First-principles data

Crystal & Symmetry & System & Theory & Remark & Result \\
\hline
CaHgO$_2$ (11-20) surface & P6$_3$/mmc, no. 194 & d$_{slab}$ = 5.3 Å & r²SCAN & - & electron affinity (EA) 2.12 eV \\
Sc$_2$HfRu$_3$ & P4/mmm, no. 123 & - & GGA-PBEsol & - & incompressibility 174 GPa \\
Pt$_3$Ni$_4$Al$_7$ & P4/mmm, no. 123 & Ga$_\text{Al}$ defect (site 4 of 4), 3.57% Ga-doped & r²SCAN & - & average DOS within approximately ±0.4 eV of the Fermi level 0.388 states/eV per atom \\
ReSe8W3 & Imm2 & S_{Se} center (site 4 of 4), 1 in 16 & r2SCAN+rVV10 & - & ΔE$_{sub}$ -0.64 eV \\
CaLa2O2 & I4/mmm & (100) surface, 8.2 Å film & r²SCAN & - & mean nearest-neighbour distance 2.554 Å; slab thickness between the outermost nuclei 6.272 Å; shortest nearest-neighbor distance 2.282 Å \\
HfZr4C5 & I4/mmm & (110) surface, 7.0 Å film & SG4 & doubtful: it includes the strain energy of another functional's geometry & surface energy γ 1.92 J/m^2 \\
ScHfRuCo (110) surface & P4mm, no. 99 & d$_{slab}$ = 8.9 Å & GGA-PBEsol & - & average DOS within approximately ±0.2 eV of the Fermi level 0.834 states/eV per atom; largest local magnetic moment (spin contribution) 0.000 μB \\
TiCo2P2 & P-3m1 & - & LDA & - & average DOS within approximately ±0.4 eV of the Fermi level 0.751 states/eV per atom \\